formula & symmetry & theory & net magnetization [μB/atom] \\
\hline
Cu1 Fe4 V5 & P4/mmm & DFT (PBEsol) & 0.1 \\